Simulation summary

We ran r²SCAN+rVV10 on Mg-doped wurtzite ZnO with Mg on 16.7% of cation sites ((0001) film, equibiaxial strain -2%, one SQS realization, cell contents Zn<sub>40</sub>Mg<sub>8</sub>O<sub>48</sub>) (remark: not checked against measurements) and found that its thickness-mode electromechanical coupling coefficient kt² is 6.2 %.
When calcium- and silicon-codoped wurtzite GaN, with 16.7% and 16.7% of cation sites occupied, respectively (σ = 0, single SQS configuration, Ga<sub>32</sub>Ca<sub>8</sub>Si<sub>8</sub>N<sub>48</sub>) is calculated with DFT (r2SCAN) (remark: not checked against measurements; functionals disagree widely), the thickness-mode electromechanical coupling coefficient kt² is 1.1 %.
When B-doped wurtzite GaN with B on 6.25% of cation sites (σ = 0, single SQS configuration, Ga<sub>45</sub>B<sub>3</sub>N<sub>48</sub>) is calculated with DFT (LDA) (remark: not checked against measurements), the thickness-mode electromechanical coupling coefficient kt² is 1.3 %.
When Y-doped wurtzite Al<sub>0.75</sub>Sc<sub>0.25</sub>N with Y on 2.08% of cation sites (σ = 0, single SQS configuration, Al<sub>35</sub>Sc<sub>12</sub>YN<sub>48</sub>) is calculated with r²SCAN+rVV10 (remark: this method missed its lab check), the thickness-mode electromechanical coupling coefficient kt² is 15.8 %.
We ran r²SCAN+rVV10 on magnesium- and vanadium-codoped wurtzite AlN, with 4.17% and 2.08% of cation sites occupied, respectively (σ = 0, single SQS configuration, Al<sub>45</sub>Mg<sub>2</sub>VN<sub>48</sub>) (remark: this method missed its lab check) and found that its thickness-mode electromechanical coupling coefficient kt² is 7.2 %.
When Mg/O co-substituted wurtzite AlN (2.08% of cation sites Mg, 2.08% of anion sites O) (σ = 0, single SQS configuration, Al<sub>47</sub>MgN<sub>47</sub>O) is calculated with hybrid DFT (HSE06) (remark: the same calculation in r2SCAN+rVV10 missed its lab check), the thickness-mode electromechanical coupling coefficient kt² is 7.4 %.
When wurtzite Al0.67Sc0.33N with La on 16.7% of the cation sites ((0001) film at -1% biaxial strain, one quasi-random Al24Sc16La8N48 cell) is calculated with DFT (LDA) (remark: the same calculation in r2SCAN+rVV10 missed its lab check), the thickness-mode electromechanical coupling coefficient kt² is 13.4 %.
We ran r²SCAN+rVV10 on magnesium- and tantalum-codoped wurtzite GaN, with 25% and 12.5% of cation sites occupied, respectively (σ = 0, single SQS configuration, Ga<sub>30</sub>Mg<sub>12</sub>Ta<sub>6</sub>N<sub>48</sub>) (remark: not checked against measurements) and found that its thickness-mode electromechanical coupling coefficient kt² is 5.4 %.
We ran DFT (r2SCAN) on Mg-doped wurtzite ZnS with Mg on 8.33% of cation sites (σ = 0, single SQS configuration, Zn<sub>44</sub>Mg<sub>4</sub>S<sub>48</sub>) (remark: not checked against measurements) and found that its thickness-mode electromechanical coupling coefficient kt² is 0.4 %.
We ran DFT (LDA) on La-doped wurtzite AlN with La on 8.33% of cation sites ((0001) film, equibiaxial strain -1%, one SQS realization, cell contents Al<sub>44</sub>La<sub>4</sub>N<sub>48</sub>) (remark: the same calculation in r2SCAN+rVV10 missed its lab check) and found that its thickness-mode electromechanical coupling coefficient kt² is 5.8 %.
When Sc-doped wurtzite GaN with Sc on 41.7% of cation sites ((0001) film, equibiaxial strain -3%, one SQS realization, cell contents Ga<sub>28</sub>Sc<sub>20</sub>N<sub>48</sub>) is calculated with DFT-PBEsol (remark: not checked against measurements), the thickness-mode electromechanical coupling coefficient kt² is 2.4 %.
We ran hybrid DFT (HSE06) on magnesium- and silicon-codoped wurtzite GaN, with 25% and 25% of cation sites occupied, respectively (σ = 0, single SQS configuration, Ga<sub>24</sub>Mg<sub>12</sub>Si<sub>12</sub>N<sub>48</sub>) (remark: not checked against measurements) and found that its thickness-mode electromechanical coupling coefficient kt² is 3.6 %.